a t-Hf0.5Zr0.5O2 (101) slab in vacuum (P42/nmc, 5 cation layers) (indexed on a 3.6 × 3.6 × 5.2 Å cell, Hf and Zr in alternate planes, with 1 × (O replaced by 2 Cl) on each face per 45 Å² cell) was studied in r2SCAN+rVV10 (remark: not checked against measurements), where its surface stress along the 7.16 Å cell edge (tensile positive) equals 1.77 N/m, its surface stress ⊥ 7.16 Å cell edge (+ tensile, − compressive) equals 2.95 N/m and its abs. shear surface stress (along the 7.16 Å cell axis) equals 0.10 N/m.